compound, space group, system, method, remark, result
Si, -, "defect pair of an interstitial carbon atom and substitutional tin, lowest-energy configuration for each charge state", hybrid DFT (HSE06), -, "relaxation volume (charge -1, Fermi level at the valence band top) 18.0 Å³; relaxation volume (charge -1, Fermi level at the conduction band bottom) 20.8 Å³; slope of the formation energy with tensile biaxial strain in the (001) plane (charge -1, Fermi level at the valence band top, minimum over orientations) -234 meV/%; slope of the formation energy with tensile biaxial strain in the (001) plane (charge -1, Fermi level at the valence band top, maximum over orientations) 53 meV/%; slope of the formation energy with tensile strain under uniaxial stress along [110] (charge -1, Fermi level at the valence band top, minimum over orientations) -122 meV/%; slope of the formation energy with tensile strain under uniaxial stress along [110] (charge -1, Fermi level at the valence band top, maximum over orientations) 68 meV/%"
4H-SiC, -, "interstitial iron atom, minimum-energy geometry along the jump path", hybrid DFT (HSE06), a rival form or path lies close; not checked against measurements, "relaxation volume (charge +2, Fermi level at the valence band top) 5.0 Å³; relaxation volume (charge +2, Fermi level at the conduction band bottom) 5.7 Å³"
HfO2, Pca21, "interstitial Si, in the lowest form on its migration path", DFT-PBEsol, a rival form or path lies close; not checked against measurements, "relaxation volume (charge +4, Fermi level at the valence band top) 16.2 Å³; relaxation volume (charge +4, Fermi level at the conduction band bottom) 23.6 Å³"
GaN, -, "defect pair of an oxygen-for-nitrogen substitution and a lithium-for-gallium substitution, lowest-energy configuration for each charge state", DFT (r2SCAN), not checked against measurements, "relaxation volume (charge -1, Fermi level at the valence band top) 0.0 Å³; relaxation volume (charge -1, Fermi level at the conduction band bottom) -5.7 Å³; slope of the formation energy with tensile biaxial strain in the (001) plane (charge -1, Fermi level at the valence band top) 14 meV/%; slope of the formation energy with tensile strain under uniaxial stress along [100] (charge -1, Fermi level at the valence band top, minimum over orientations) 3 meV/%; slope of the formation energy with tensile strain under uniaxial stress along [100] (charge -1, Fermi level at the valence band top, maximum over orientations) 9 meV/%"